{"compound": "gas-phase dissociation InMe(NMe2) → InMe + NMe2", "method": "CCSD(T)//ωB97X-D3(BJ)", "remark": "not checked against measurements", "bond strength (BDE, 0 K) [eV]": 1.08}
{"compound": "hcp Ti", "system": "(10-10)-oriented single crystal, current direction [-12-10], completely diffuse boundary scattering at the surfaces", "method": "PBEsol + a Boltzmann size-effect model", "remark": "not checked against measurements; the lattice has imaginary phonons at 295 K in one or more functionals", "line resistivity at 295 K (5 nm CD, aspect ratio 1) [μΩ cm]": 71.8, "line resistivity at 295 K (10 nm CD, aspect ratio 1) [μΩ cm]": 59.8, "line resistivity at 295 K (20 nm CD, aspect ratio 1) [μΩ cm]": 54.1}
{"compound": "F-terminated Si(100)-(2×1), one F per dimer atom", "system": "etch step (*Si)GeF3 + HF(g) → *SiH + GeF4(g) (HF breaking the last Ge-Si back bond; once the site has reacted with 2 F2; Ge in place of the reacting Si atom), A = 1.18 nm² per surface cell", "method": "transition-state theory on HSE06-D3(BJ)//r²SCAN+rVV10", "remark": "r2SCAN+rVV10 missed its lab check on barriers", "log10 of the rate per vacant site in s⁻¹ for barrier crossing from the gas phase, 1 Torr and 25 °C": -28.7, "log10 of the rate per vacant site in s⁻¹ for barrier crossing from the gas phase, 1 Torr and 250 °C": -15.2, "log10 of the rate per vacant site in s⁻¹ for barrier crossing from the gas phase, 1 Torr and 600 °C": -7.9, "log10 of the rate constant (s⁻¹) from the adsorbed state at 25 °C": -22.8, "log10 of the rate constant (s⁻¹) from the adsorbed state at 250 °C": -7.6}
{"compound": "180° domain wall parallel to (11-20) in Al0.917Sc0.042B0.042N (wurtzite, P6_3mc)", "system": "armchair IDB, one randomly generated alloy supercell, N = 240 sites", "method": "PBEsol on r²SCAN+rVV10 geometries", "remark": "not checked against measurements", "domain wall energy density [mJ/m²]": 276, "average Peierls-type barrier for one-step motion of a flat domain wall [mJ/m²]": 252}
{"compound": "non-crystalline In–Ga–Zn oxide with [In]:[Ga]:[Zn] = 3:1:1", "system": "O atom (neighbours Ga at 1.84 Å (which has 4 O), Zn at 1.97 Å (4 O), In at 2.21 Å (6 O)), defect-free, melt-quenched sample 3, broadened by 1 eV, energy scale aligned to the experimental peak of ZnO", "method": "r²SCAN with a full core hole", "remark": "such values missed their lab check; a learned potential made the glass", "O K-edge XANES onset energy at σ = 0.25 Mb [eV]": 531.90, "E_centroid (O K-edge XAS, 528–548 eV) [eV]": 538.63, "location of the 1st of 4 maxima in the O K-edge absorption cross-section [eV]": 533.8, "O K-edge absorption peak energy (2nd of 4 peaks) [eV]": 536.7, "energy position of peak 3 of 4 in the O K-edge absorption spectrum [eV]": 538.2, "energy of the 4th of 4 peaks in the oxygen K-edge X-ray absorption spectrum [eV]": 541.9}
{"compound": "dehydrated amorphous SiO2 surface exposing strained silicon atoms and bearing 1.4 free OH groups per square nanometer", "system": "C atom (bonded to 2 O and C) of intact adsorbed acetic acid, adsorption density 0.69 nm⁻²", "method": "HSE06 ΔSCF on r²SCAN+rVV10 geometries", "remark": "its lab check passed, but had no case like this; one small patch, and a learned potential made the glass; the surface is metastable, as it has a lower form; at best metastable, as a reacted form is lower; less sure, as electrons probably drifted into a level that the hole pulls down", "C 1s BE (vs. E_vac of the adsorbate-free surface, one-point calibration to experiment) [eV]": 296.67}
{"compound": "cubic InP", "space_group": "F-43m", "system": "under hydrostatic tension", "method": "PBEsol", "remark": "not checked against measurements", "ideal strength under isotropic triaxial tension (first maximum of the Cauchy stress) [GPa]": 10.1, "average linear strain (engineering) at peak stress [%]": 14}
{"compound": "W on Ti's site in amorphous Ti38B25N37", "system": "mean over sites", "method": "PBEsol on r²SCAN geometries", "remark": "not checked against measurements; a learned potential made the glass", "ΔE_sub, reference: bulk W, bulk Ti [eV]": 2.33}